At the rVV10 level, Br2Se2Zr [P-1, No. 2] shows a lowest zone-center optical phonon frequency (negative if imaginary) of 57.29 1/cm.
According to HSE06, Sn substituting for Al (9-fold site) in PdAl5 [I4/mcm] (1 in 40) has a ΔE_sub of 0.45 eV.
According to PBEsol, a substitutional S impurity at the Se site (S_{Se}) (next to 4 Ag and 2 Bi) in Ag3BiSe4 [C2/m, No. 12] (1/16 substitution) has a density of states within about 0.4 eV of the Fermi energy of 0.403 states/eV per atom.
At the SCAN level, Ag2Mg2PdPt [Pm, No. 6] shows a density of states within about 0.4 eV of the Fermi energy of 0.291 states/eV per atom.
According to HSE06, a substitutional C impurity at the P site (C_{P}) in a sheet of CaPS3 (1/6 substitution) has a net spin magnetic moment per cell of 1 μ_B.
According to r2SCAN, Pt substituting for Au (site 1 of 3) in Sr2MgAu4In3 [C222] (1 in 12) has a density of states within about 0.4 eV of the Fermi energy of 0.465 states/eV per atom.
At the HSE06 level, CuFe3Ni2Pd [P1, No. 1] shows a theoretical band gap of 0.00 eV.
According to r2SCAN, a neutral Mn antisite on the Sb site (Mn_{Sb}) in CrMnRuSb [F-43m, No. 216] (32-atom simulation cell) has a density of states within about 0.4 eV of the Fermi energy of 0.383 states/eV per atom, a DOS spin polarization near EF of 73.43 %, a net spin magnetic moment per cell of 66.02 μ_B and a largest single-site spin moment (m_max) of 4.120 μ_B.